wurtzite AlN (0001) slab model (space group P63mc, 7 cation layers, no substrate), 2×2 cell, with 3 × (OH⁻ added on the positive face and H⁺ added on the negative face), doped with 1 Lu for Al per 33 Å² cell, dopants in the outermost cation layer at the polarization's negative face
functional: LDA on r2SCAN+rVV10 geometries
remark: not checked against measurements
solution energy (taking up rock-salt LuN and giving off wurtzite AlN): 2.022 eV per Lu